- ThCu2P2(0001) grown on Si(111): r²SCAN+rVV10 shortest nearest-neighbour distance across the interface 2.31 Å